Simulation summary

Crystal  Space group  System  Functional  Average DOS within approximately ±0.2 eV of the Fermi level [states/eV per atom]
La3Sn4Ge2  C2/m, monoclinic  same cell size and shape as La3Al4Ge2  DFT-LDA  0.565
Nb2SiC  P63/mmc, hexagonal  +1% (0001) biaxial strain  WC  0.346
Ta5Mn4Ni  P4/mmm, tetragonal  -  HISS  0.341
ordered Sn2.5Si0.5C2  Cm, monoclinic  under 16 GPa  DFT (PBEsol)  0.307